Simulation summary

FeSbSe (space group P21/c), under biaxial strain of +1.2% in the (001) plane by DFT-PBEsol => m_e* 0.77 m_0
Mg2CuAlS4 (space group I-42m) by DFT-HSE06 => m_e* 0.25 m_0
Sc3InAlN5 (space group R3m), P = 2 GPa by DFT-PBEsol => m_e* 0.45 m_0
ordered Mg0.4Cd0.6S (space group I-4m2) by DFT-PBEsol => m_e* 0.19 m_0